Simulation summary

| Formula | Space group | Case | Method | Remark | Result |
|---|---|---|---|---|---|
| Ca3LuNP2 | Immm | - | DFT (PBEsol) | - | atomic volume 21.1 A^3/atom |
| MgMoSe4 | P2/c | - | r2SCAN meta-GGA | - | mass density 5.120 g/cm^3; average distance from each atom to its closest neighbor 2.456 angstrom; unit-cell parameter a 5.875 angstrom; b lattice parameter 7.649 angstrom; unit-cell parameter c 6.294 angstrom; lattice parameter β (conventional cell) 90.15 deg |
| Cd2Hg2SeTe3 | P3m1 | - | MACE-MPA-0 (machine-learned potential) | - | bulk modulus B 35 GPa |
| Ag2PdSn | P2_1/m | [010], [100] shear strain component = +3% | PET-OMAD-S (machine-learned potential) | - | energy relative to the unstrained structure 0.519 meV/atom; τ 0.317 GPa |
| Ni6CoSi7 | P4/mmm | - | DFT (PBEsol) | - | heat of formation -0.40 eV/atom |
| Cd6Hg2Se5Te3 | P3m1 | - | HSE06 hybrid DFT | doubtful: it includes the strain energy of another functional's geometry | heat of formation -0.57 eV/atom |
| LiTlO | C2/m | - | rVV10 | - | energy relative to the Pmmn phase 66.51 meV/atom; directionally averaged hole effective mass (harmonic mean) 0.807 m₀ |
| Ta2Se3 | P2_1/m | (001) in-plane biaxial strain of -3% | HISS | - | near-Fermi-level density of states (DOS, window half-width ≈ 0.2 eV) 0.269 states/eV per atom; energy relative to the unstrained structure 16.73 meV/atom; average in-plane stress (σ_xx + σ_yy)/2 (tensile > 0) -4.809 GPa |
| Sc4Pd3In | R-3m | - | PBEsol+DMFT | - | maximum dynamically screened moment of a d shell in the paramagnetic state 0.016 μB; maximum equal-time d-shell moment 0.753 μB; quasiparticle mass enhancement 1.006 |
| Co2Ga2Sn | P-3m1 | - | r2SCAN meta-GGA | without LO-TO splitting | highest Γ-point phonon frequency 274 cm-1 |
| ScHfGa | P4/nmm | - | PET-MAD-S 1.6 (machine-learned potential) | - | G_VRH 30.42 GPa; E_Hill 80.48 GPa; elastic constant C11 108.7 GPa; elastic constant C12 64.38 GPa; elastic constant C13 46.76 GPa; elastic constant C33 150.3 GPa |
| K2MoOCl5 | I4mm | - | HLE17 | - | maximum site-projected spin moment 0.983 μB |
| Ca2InAgTe4 | P2/m | - | r2SCAN meta-GGA | - | mass density 5.579 g/cm^3; average distance from each atom to its closest neighbor 3.026 angstrom; unit-cell parameter a 7.566 angstrom; b lattice parameter 4.426 angstrom; unit-cell parameter c 7.626 angstrom; lattice parameter β (conventional cell) 108.6 deg |
| BaSrCdLaTe4 | Imma | Imma order with 50% unlike pairs | r2SCAN meta-GGA | - | atomic volume 36.4 A^3/atom |
| Hf2VIn | P4/mmm | - | DFT (PBEsol) | - | atomic volume 19.1 A^3/atom |
| Y4SeS4 | C2/m | - | DFT (PBEsol) | - | heat of formation -2.09 eV/atom |
| M'-type LuTaO4 | - | (100) in-plane biaxial strain of -1% | r2SCAN meta-GGA | - | longest center-to-vertex distance in the Lu coordination polyhedron 2.486 angstrom; perpendicular strain ε_⊥ along the (100) normal 0.622 % |
| RhPt3 | Pm-3m | +2.4% biaxial strain in the (001) plane, other dimensions held | HISS | - | calculated VBM–CBM gap 0.00 eV |
| ZrHf2SeS5 | Cm | - | rev-vdW-DF2 | - | atomic volume 22.6 A^3/atom |
| trippkeite CuAs2O4 | - | (110) in-plane biaxial strain of +1.5% | DFT-LDA | - | maximum site-projected spin moment 0.000 μB |
| Mg2ZnAs2 | Ibam | under uniaxial strain of +1.5% in the [001] direction | TM | - | atomic volume 19.3 A^3/atom |
| C7H5P | Pc | under uniaxial strain of +1% in the [010] direction | r2SCAN+D3(BJ) | - | atomic volume 11.9 A^3/atom |
| Zr2Co2Ni | Immm | +1.6% biaxial strain in the (001) plane | rSCAN | - | near-Fermi-level density of states (DOS, window half-width ≈ 0.2 eV) 1.094 states/eV per atom |
| TaW5 | C2/m | - | EAM (force field) | - | atomic volume 16.1 A^3/atom |